{"formula": "Rb2Te9", "sg": "C2, monoclinic", "xc": "r2SCAN+rVV10", "D_calc [g cm⁻³]": 5.32, "formation energy with respect to competing phases [meV atom⁻¹]": 148, "cohesive energy [eV atom⁻¹]": 2.46}
{"formula": "AlSiP3", "sg": "Pnma, orthorhombic", "xc": "DFT-r2SCAN", "D_calc [g cm⁻³]": 2.76, "formation energy with respect to competing phases [meV atom⁻¹]": 12, "cohesive energy [eV atom⁻¹]": 4.06}
{"formula": "Li2NbAgB4", "sg": "P-6m2", "xc": "PBEsol with the coupling to phonons", "linear specific heat coefficient [mJ/(mol K²)]": 4.21}
{"formula": "RbAgZnTe2", "sg": "P21/c", "xc": "r2SCAN+rVV10", "ΔEf [eV atom⁻¹]": -0.66}
{"formula": "CsRb3Ta4O12", "sg": "R3m, rhombohedral", "xc": "DFT-r2SCAN", "highest Γ-point phonon frequency without LO–TO splitting [cm-1]": 835, "dS/dΩ of the strongest Raman line within 120–400 cm⁻¹ [10⁻⁹ per cm and steradian]": 1603.2, "total Raman scattering efficiency in the 120–400 cm⁻¹ range (excluding LO modes) [10⁻⁹ per cm and steradian]": 4402.6, "integrated intensity of the strongest Raman peak between 120 and 400 cm⁻¹ relative to the whole spectrum [%]": 29}
{"formula": "AcB6", "sg": "Pm-3m, cubic", "xc": "DFT-PBEsol", "magnetization M [Bohr magnetons per atom]": 0.00}
{"formula": "YPdSi3", "sg": "I4mm, tetragonal", "xc": "PBEsol with the coupling to phonons", "linear specific heat coefficient [mJ/(mol K²)]": 6.33}
{"formula": "Pb4SCl6", "sg": "Imm2, orthorhombic", "xc": "a fit to the RPA's screening (on r2SCAN's bands)", "range-separation parameter μ [Å⁻¹]": 1.23}
{"formula": "Cd3Se2Br2", "sg": "P-4m2, tetragonal", "xc": "DFT-HSE06", "calculated band gap [eV]": 2.28}
{"formula": "Zr2CN", "sg": "P4/mmm, tetragonal", "xc": "DFT-r2SCAN", "D_calc [g cm⁻³]": 6.89, "cohesive energy [eV atom⁻¹]": 7.47, "D(EF) [per eV per atom]": 0.24}
{"formula": "Na2CaPbO4", "sg": "P2/m, monoclinic", "xc": "DFT-PBEsol", "average volume per atom [Å³/atom]": 13.4}
{"formula": "MoRu2Pd2Be3", "sg": "P4/mmm", "xc": "DFT-r2SCAN", "average volume per atom [Å³/atom]": 11.9}
{"formula": "elpasolite Cs2NaBiF6", "sg": "Fm-3m", "xc": "DFT-r2SCAN", "D_calc [g cm⁻³]": 5.29, "formation energy with respect to competing phases [meV atom⁻¹]": -18, "cohesive energy [eV atom⁻¹]": 3.86}
{"formula": "LiIrS2", "sg": "Fd-3m, cubic", "xc": "DFT-r2SCAN", "D_calc [g cm⁻³]": 6.73, "formation energy with respect to competing phases [meV atom⁻¹]": 64, "cohesive energy [eV atom⁻¹]": 4.48}
{"formula": "OsRhAl2", "sg": "Fm-3m", "xc": "DFT-PBEsol", "smallest principal value of the phonon-limited resistivity tensor at 300 K with spin-orbit coupling (SOC) [μΩ·cm]": 3.82, "anisotropy of the resistivity tensor (largest/smallest eigenvalue) with spin-orbit effects": 1, "Ziman resistivity ρe-ph at T = 77 K with spin-orbit coupling (SOC) [μΩ·cm]": 0.48, "phonon-limited temperature coefficient of resistivity α (300 K, SOC included) [% per K]": 0.39, "Drude momentum relaxation time at T = 300 K including spin–orbit interaction [fs]": 33.4, "Drude plasma frequency ωp from PBEsol with SOC [eV]": 6.19}
{"formula": "CrGeTe3 (CGT)", "sg": "R-3, rhombohedral", "xc": "DFT-HSE06", "calculated smallest valence-to-conduction band separation at the same k-point [eV]": 1.34}
{"formula": "MgCdZnP2", "sg": "P3m1", "xc": "DFT-r2SCAN", "remark": "without LO-TO splitting", "maximum zone-center phonon frequency (no LO-TO splitting) [cm-1]": 309}
{"formula": "NiCuZn", "sg": "I4mm", "xc": "DFT-PBEsol", "ΔEf [eV atom⁻¹]": -0.12}
{"formula": "Th2PoTe", "sg": "Fm-3m, cubic", "xc": "DFT-r2SCAN", "magnetization M [Bohr magnetons per atom]": 0.00}
{"formula": "TlCuHfS3", "sg": "Cmcm, orthorhombic", "xc": "DFT-r2SCAN", "average volume per atom [Å³/atom]": 21.5}
{"formula": "Sr5Cd2Se7", "sg": "C2/m, monoclinic", "case": "temperature: 300", "xc": "Boltzmann equation in r2SCAN+rVV10", "average lattice thermal conductivity at 300 K from the Boltzmann transport equation with r2SCAN [W/(m K)]": 1.11}
{"formula": "RaBaPt", "sg": "R3m, rhombohedral", "xc": "linear response in PBEsol", "electron-phonon coupling strength": 0.13}
{"formula": "RbYI3", "sg": "P63/m", "xc": "r2SCAN+rVV10, for the best-conducting or the mean polarisation", "interband onset energy (interband ε₂ = 1, best-conducting or average polarisation) [eV]": 0.52, "lowest plasmon energy for the most conductive or the average polarisation [eV]": 1.65}
{"formula": "CsIF2", "sg": "R-3m, rhombohedral", "xc": "r2SCAN+rVV10", "ΔEf [eV atom⁻¹]": -2.03}